DFT results

amorphous Si15Se85 was studied in r2SCAN+rVV10 (remark: a learned potential made the glass; its conductivities tend to be high), where its minimum thermal conductivity κ_min at 300 K from the Cahill model equals 0.23 W/mK, its high-temperature k_min from the Cahill model equals 0.23 W/mK, its longitudinal speed of sound equals 2.01 km/s and its shear wave velocity equals 1.07 km/s. Within r2SCAN+rVV10, scandium titanium zirconium lanthanum oxide glass (Ti/(Sc+Ti+Zr+La) = 0.27, Zr/(Sc+Ti+Zr+La) = 0.25, La/(Sc+Ti+Zr+La) = 0.19) (remark: a learned potential made the glass) is found to have a minimum thermal conductivity κ_min at 300 K from the Cahill model of 1.0 W/mK, a high-temperature k_min from the Cahill model of 1.2 W/mK, a longitudinal speed of sound of 5.81 km/s and a shear wave velocity of 2.95 km/s.